First-principles data

According to HSE06 hybrid DFT, MgCN2 (space group R-3m) (remark: or more) has a min[E_CB2(k) − E_CB1(k)] for k near the CBM (HSE06) of 3 eV.
According to HSE06 hybrid DFT, Mg1 N2 Zr1 (space group R-3m, no. 166) (remark: or more) has a min[E_CB2(k) − E_CB1(k)] for k near the CBM (HSE06) of 3 eV.